DFT results

Ba4 O6 Sb1 [R-3c, #167] by hybrid DFT (HSE06) → lowest ω_opt(Γ) (< 0 if imaginary) -697.5 1/cm
Co1 Cu4 Nb1 [F-43m, #216], on the lattice of NbIrCu4 by DFT (r2SCAN) → density of states within about 0.2 eV of the Fermi energy 0.593 states/eV per atom, near-E_F spin polarization 0.77 %, shear modulus (VRH average) 75.18 GPa, Young's modulus (Voigt–Reuss–Hill average) 195.5 GPa, C11 264.4 GPa, C12 112.2 GPa